Simulation summary

Within optB88-vdW//rev-vdW-DF2, the reaction Al(CH3)3* → Al(CH3)2* + CH3* on Al/Ni-terminated NiAl(110) precovered with 1.2 dmap per nm² (1.64 nm² cell, dmap: 1-dimethylamino-2-propoxide) (remark: the same calculation in rev-vdW-DF2 missed its lab check on clean surfaces' barriers; the layer rearranges into a lower form than its reference; counts from the reactant's rearranged layer; the top may be too high, as its layer is in a higher form than the reactant's; the search may have missed a lower arrangement of the layer) is found to have an E_TS − E_IS, with the adsorbed reactant as initial state of 0.58 eV.
the gas-phase dissociative electron attachment e⁻ + Hdmamp → CH2NMe2 + (CH3)2COH⁻ (parent molecule: 1-dimethylamino-2-methyl-2-propanol) was studied in CCSD(T)//ωB97X-D3(BJ) (remark: not checked against measurements), where its thermodynamic threshold energy at 0 K equals 3.33 eV.
A Ga atom (bonded to 4 O at 1.78 to 1.89 Å) in amorphous GaZnO_x (Ga/Zn = 1/1) (defect-free, quenched sample 8) was studied in r2SCAN meta-GGA (remark: such values missed their lab check; a learned potential made the glass), where its ⁷¹Ga quadrupolar coupling constant C_Q equals -17.2 MHz and its EFG asymmetry parameter η equals 0.53.
Within ωB97M-V/SMD//B3LYP-D4, the cleavage of the Si–O bond by H3PO4 in water for the SiH2(GeH3)-OH cluster model of SiGe (3 further explicit waters, etchant at 1 mol/L, direct path with no adduct) (remark: this method missed its lab check) is found to have an overall free-energy barrier ΔG‡ (25 °C, largest climb from the reactants or any earlier minimum) of 67.4 kJ/mol, a log10 of the Eyring rate constant per bond (s⁻¹) at 25 °C and 1 M etchant of 1.0 and a log_10 of the per-bond second-order Eyring rate constant (M⁻¹ s⁻¹) at 25 °C in the dilute limit of 1.0.
heavily cadmium-doped BP (F-43m, 1.3×10²¹ dopant atoms/cm³ on 3.12% of the boron sites) (periodic array of neutral dopants, at the undoped r2SCAN lattice, no spin-orbit coupling) was studied in TASK on r2SCAN geometries (remark: not checked against measurements), where its computed E_C − E_V of the undoped host equals 1.479 eV.
Within rev-vdW-DF2, the reaction COH* → OH* + C* on Al/Cu-terminated η2-CuAl(001) (axes b < c < a) is found to have a TS C···O distance (bond cleavage) of 1.92 Å, a rigid-slab imaginary frequency at the first-order saddle point, given as a positive number of 280 1/cm, a net Bader charge on the adsorbate in the activated complex of -2.03 e and a ZPE difference between transition state and initial state of -0.04 eV.
H_i at the In core of the Lomer edge dislocation in InP (F-43m, no. 216) (Burgers vector 1/2⟨110⟩, line along ⟨110⟩, glide plane (001), core structure: 5/7 ring, one defect per 16.7 Å of line) was studied in r2SCAN meta-GGA (remark: this method missed its lab check in Si; includes the potential of a charged line, which depends on the cell; the crystal between the cell's cores is strongly sheared), where its segregation energy to the dislocation with E_F at VBM + 0.37 eV, sign chosen so that positive means attraction equals 1.19 eV and its segregation energy to the dislocation with E_F at VBM + 0.61 eV, sign chosen so that positive means attraction equals 1.19 eV.
Within HSE06//r2SCAN+rVV10, the reaction HBr(g) → HBr(surface, split or whole) on initially bare α-quartz SiO2(0001), closed by siloxane bridges, after adsorbing 3.5 HBr per nm² (1.44 nm² cell) (remark: not checked against measurements; a rebuilt layer, which a real surface needn't reach) is found to have a ΔE_r averaged over the coverage interval starting at 2.8 nm⁻² and ending at this coverage of -0.16 eV.
A top Cu atom (originally bonded to 3 Br) carrying 2 CO on CuBr (110) (1.78 nm² cell) was studied in r2SCAN+rVV10 (remark: a state may be metastable; the whole slab distorted, so it may not be the real surface), where its net Bader charge on the Cu atom equals 0.56 e, its total Bader charge on the ligands equals -0.36 e, its outward atomic displacement of Cu equals 1.29 Å, its length of the shortest bond between Cu and a surface atom equals 2.37 Å and its remaining back-bond count of the Cu atom to the surface equals 1.
a Ge dangling bond (backed by three Ge) near the interface of HfO2 on Ge(001) (0.6 Å into the Ge from interface 1, the upper (001) face of Ge against HfO2, total charge 0, reaction: Ge-H → H in one of that atom's back bonds) was studied in RPBE (remark: one path at one site in one model; the bonds that change differ from those named; the reactants have a lower arrangement; not checked against measurements), where its ΔE‡ (forward) equals 0.24 eV and its reaction energy, ΔE equals 0.16 eV.
Within DFT (PBEsol), the band of the antisymmetric Hf-O stretch of O bonded to three Hf (mixed with the antisymmetric Hf-O stretch of O bonded to two Hf; skeletal bend at Hf bonded to seven O; one mode per cell) at the reacting site after the step O-H* + O-Hf(OH)3* → (O)2Hf(OH)2* + H2O (earlier: HfCl4 binds at O-H and loses Cl as HCl, then H2O replaces the grafted group's Cl with OH, releasing HCl (three times)) on hydroxylated m-HfO2(-111) with 2.3 terminal and 2.3 bridging OH groups per nm² (1.3 nm² cell) (remark: the product may have lower forms) is found to have an average length of the bonds undergoing the stretching vibration of 1.973 Å.
Within HSE06 ΔSCF, an O atom (bonded to 1 Si at 1.61 Å and 2 Hf at 2.16 to 2.22 Å; 3.9 Å from the defect's centre; 1.0 Å into the amorphous HfO2 from the interface) at an O vacancy with added H (charge -1; 1.5 Å into the amorphous HfO2 from the interface) in a stack of amorphous HfO2 on amorphous SiO2 (remark: atoms' shifts narrowly missed their lab check; one small model of the interface) is found to have an O 1s BE shift vs. the same atom without the defect of -0.21 eV.
the fcc Al Σ3(111)[1-10] symmetric tilt GB (coherent twin) with H solute (interstitial, 1.21 solute atoms per nm²) was studied in r2SCAN + Landauer transport (remark: this method missed its lab check on pure metals' clean boundaries; the solute hardly binds there; the solute's site lies off the boundary plane; may not be converged; the boundary changed form in its last relaxation), where its ΔRA relative to the clean boundary equals 0.036 fΩ m², its specific resistance (resistance × area) equals 0.172 fΩ m², its average reflection probability R equals 19.4 % and its Landauer G/A equals 1.128 ×10¹⁵ S/m².
The ligand transfer F* + SiHCl(CH3)2 → Cl* + SiHF(CH3)2, which hands Cl to a top Al atom (originally bonded to 2 O and 2 F) on fluorinated α-Al2O3(0001), with 10.2 F per nm² (1.37 nm² cell) was studied in ωB97M-V//r2SCAN+rVV10 (remark: not checked against measurements; the starting site has a lower form), where its relative energy of the most stable bound configuration found, referenced to the separated reactants equals -1.34 eV and its ΔE_rxn from the most strongly bound state found to the separated products equals 1.13 eV.
Within DD-r2SCAN + one-dimensional multiphonon theory with HSE06 coupling, the complex formed by a vacant Zn site and a Sn-on-In substitution in InGaZnO4 (P2/m, no. 10) (with its cations ordered, on the In site with 6 O neighbours at a mean 2.19 Å, net spin 1 μB at charge 0 and 0 μB at charge -1) (remark: one charge is never the lowest (negative U); the carrier changes its orbital on the way; from an extrapolated curve; near or past the s-wave limit, so it only shows fast capture; such values missed their lab check badly, and real capture can be far faster) is found to have a direct NMP hole capture cross section, 300 K, charge state -1 of 5.2e-14 cm².
Within RPBE ΔSCF on r2SCAN+rVV10 geometries, an N atom (bonded to 2 C and Zr, and to Ta of the surface; N-C 1.47 Å, N-Zr 2.40 Å, N-surface Ta 2.31 Å; one of 2 alike) of intact adsorbed ZrCp(NMe2)3 on distorted cubic TaN(100) without adsorbates (coverage 0.65 per nm²) (remark: not checked against measurements; the thin slab distorts; the surface is metastable, as it has a lower form; the slab is probably too thin, so it may be 0.4 eV off) is found to have a core-level N 1s binding-energy shift (relative to N bonded to 2 C and Zr in gaseous ZrCp(NMe2)3, a mean over 3 such atoms, after adding the adsorbate-free surface's work function) of -0.51 eV.